Calculated properties

compound; symmetry; system; functional; result
orthorhombic Sc5Ge4; Pnma; -; PBEsol; "root mean square Fermi speed 0.20 ×10⁶ m/s; coupling weighted logarithmic mean phonon energy 14 meV; coupling weighted root mean square phonon energy 19 meV; lambda times mean square phonon energy 140 meV²; phonon energy below which half of lambda lies 15 meV; highest phonon energy 37 meV"
monoclinic yttrium niobate; -; evaluated at temperature T = 600 K; r2SCAN; "cubic forces at classical thermal displacements percent of harmonic 20; four phonon percent of heat carrying phonons scattering 15; tunnelling percent of conductivity 25"
LaSc3S6; P21/m; at 300 K; r2SCAN; "cubic forces at classical thermal displacements percent of harmonic 17; four phonon percent of heat carrying phonons scattering 5; tunnelling percent of conductivity 10"
weberite Na2NiInF7; -; -; r²SCAN+U; "mean on site force constant (Na) 49 N/m; mean on site force constant (Ni) 263 N/m; mean on site force constant (In) 320 N/m; mean on site force constant (F) 113 N/m"